Crystal & Symmetry & System & Theory & Remark & E_f [eV/atom] \\
\hline
TaNb3Ru2Si4 & #8 & - & DFT-PBEsol & - & -0.7 \\
MgAg2SiTeSe3 & Cm & Cm order with 50% unlike pairs & DFT-r2SCAN & - & -0.4 \\
Be2SnSiPAs3 & #1 & - & PET-OMat-S (machine-learned potential) & - & -0.2 \\
Fe4Pt & #87 & - & MS2 & doubtful: it includes the strain energy of another functional's geometry & -0.1 \\
In2AgP & #63 & - & DFT-PBEsol & - & 0.1 \\
Ca3AsClBr2 & #123 & - & SCAN & - & -2.2 \\
HfCr2In & P4/mmm & - & DFT-PBEsol & not the ground state & 0.3 \\
NbMnGaC & P-6m2 & - & DFT-PBEsol & - & -0.4 \\
AlGa2NAs2 & #44 & - & mBEEF & - & -0.4 \\
Sr2In2O2S3 & #12 & - & DFT (LDA) & doubtful: it includes the strain energy of another functional's geometry & -1.9 \\
CsPbBr3 & #140 & - & DFT-PBEsol & - & -1.4 \\
La3Zn2N3P2 & #139 & - & MACE-MPA-0 (machine-learned potential) & - & -1.0 \\
ZrNi2Zn3 & #191 & - & RPA@r2SCAN & - & -0.3 \\
Hf4Zr2FeAs2 & #38 & - & DFT-PBEsol & - & -0.7 \\
Cu2HgGeSe3Te & Ama2 & - & PET-MAD-S 1.6 (machine-learned potential) & - & -0.2 \\
Sr2CdO3 & I4/mmm & - & DFT-PBEsol & - & -2.2 \\
In2AsSb & R3m & - & DFT-r2SCAN & - & -0.3 \\
Mg2ZrCu & #63 & - & SevenNet-l3i5 (machine-learned potential) & - & 0.0 \\
Sn5SiGe6 & #156 & - & MS-B86bl & doubtful: it includes the strain energy of another functional's geometry & 0.1 \\
HfMoPtS6 & #8 & - & r2SCAN+rVV10 & - & -1.0 \\
K2CaCl4 & #139 & - & PET-MAD-S 1.6+D3(BJ) (machine-learned potential) & - & -2.5 \\
RuIrCo & P3m1 & - & DFT (LDA) & doubtful: it includes the strain energy of another functional's geometry & 0.0 \\
La5Sn3 & #193 & - & DFT-PBEsol & - & -0.7 \\
Ni3Au2AgPb2 & #38 & - & DFT-r2SCAN & - & 0.2 \\